β-Mn3Al9Si, magnesium at the manganese position, sublattice concentration 1/6 by PBEsol+DMFT -> largest screened d-shell local moment in the paramagnetic phase 0.893 μB, largest instantaneous d-shell magnetic moment 2.109 μB
(10-10) Fe5Sn surface [P-3m1, trigonal], 3.5 Å thick by PBEsol+DMFT -> largest screened d-shell local moment in the paramagnetic phase 2.710 μB, largest instantaneous d-shell magnetic moment 2.842 μB
phi-AgIn2 [I4/mcm, tetragonal], nickel at the indium position, sublattice concentration 1/16 by PBEsol+DMFT -> largest screened d-shell local moment in the paramagnetic phase 0.047 μB, largest instantaneous d-shell magnetic moment 0.932 μB
Cs2VF6 [Fm-3m] by PBEsol+DMFT -> largest screened d-shell local moment in the paramagnetic phase 0.975 μB, largest instantaneous d-shell magnetic moment 1.388 μB
NiPbF6 [R-3] by PBEsol+DMFT -> largest screened d-shell local moment in the paramagnetic phase 1.907 μB, largest instantaneous d-shell magnetic moment 1.933 μB
β-Y2Si2O7 [C2/m, monoclinic], molybdenum at the yttrium position, sublattice concentration 1/6 by PBEsol+DMFT -> largest screened d-shell local moment in the paramagnetic phase 2.832 μB, largest instantaneous d-shell magnetic moment 2.979 μB
LiFePb2O6, (010) film, about 8 Å thick (on the ordered crystal's own axes), with Hf for the outermost Pb by PBEsol+DMFT -> largest screened d-shell local moment in the paramagnetic phase 3.788 μB, largest instantaneous d-shell magnetic moment 3.927 μB
FeSi2 [P4/mmm, tetragonal], cobalt at the silicon position, sublattice concentration 1/16 by PBEsol+DMFT -> largest screened d-shell local moment in the paramagnetic phase 0.483 μB, largest instantaneous d-shell magnetic moment 1.583 μB
Ti4Ag3Au3 [Cmmm, orthorhombic] by PBEsol+DMFT -> largest screened d-shell local moment in the paramagnetic phase 0.537 μB, largest instantaneous d-shell magnetic moment 1.741 μB, quasiparticle mass enhancement 1.478
CoAgCu3 [R3m, rhombohedral] by PBEsol+DMFT -> largest screened d-shell local moment in the paramagnetic phase 1.112 μB, largest instantaneous d-shell magnetic moment 1.700 μB
Ba3SrCu2O6 [C2, monoclinic] by PBEsol+DMFT -> largest screened d-shell local moment in the paramagnetic phase 0.014 μB, largest instantaneous d-shell magnetic moment 0.866 μB
Ca2Ni4ZnP3 [P-4m2, tetragonal], neutral nickel vacancy (site 2 of 3), 30-atom simulation cell by PBEsol+DMFT -> largest screened d-shell local moment in the paramagnetic phase 0.089 μB, largest instantaneous d-shell magnetic moment 0.997 μB